Simulation summary

Sc₆CO₃N₂ (space group C2/m, No. 12) by DFT (r2SCAN) -> wavelength (dip in reflectance) 570 nm, reflectance (dip in reflectance) 3 %
CsK₃Na₂As₂ (space group P3m1, No. 156) by r2SCAN+rVV10 -> volume 33.7 Å³/atom
MgPtGa₄ (space group Cmcm, No. 63) by DFT (r2SCAN) -> volume 17.6 Å³/atom
Sc₅CoRu₄ (space group P4/mmm, No. 123) by DFT (r2SCAN) -> states at the Fermi level per eV per atom of its element (Sc 3d) 0.38, states at the Fermi level per eV per atom of its element (Co 3d) 0.37, states at the Fermi level per eV per atom of its element (Ru 4d) 0.64
Zr4Pt2O (space group Fd-3m) by DFT (r2SCAN) -> wavelength (dip in reflectance) 530 nm, reflectance (dip in reflectance) 44 %
Mg₅Ga₃ (space group Fmmm, No. 69) by DFT (r2SCAN) -> electrons per atom (filled shells, Ga 4s) 1.6, band centre from the Fermi level (filled shells, Ga 4s) -5.99 eV, electrons per atom (filled shells, Ga 4p) 3.1, band centre from the Fermi level (filled shells, Ga 4p) -2.79 eV
KCo₂As₂ (space group I4/mmm, No. 139) by DFT (r2SCAN) -> volume 19.1 Å³/atom
SrPd₄Au₂ (space group I4/mmm, No. 139) by DFT (r2SCAN) -> states at the Fermi level per eV per atom of its element (Sr 4d) 0.19, states at the Fermi level per eV per atom of its element (Pd 4d) 0.27, states at the Fermi level per eV per atom of its element (Au 5d) 0.097